Simulation summary

Crystal; Symmetry; Functional; Remark; Mean atomic volume [A^3/atom]
hexagonal CaGa2; P6/mmm; DFT (r2SCAN); doubtful: it relaxed to a cell whose proportions differ from the given one's by over 8%; 23.0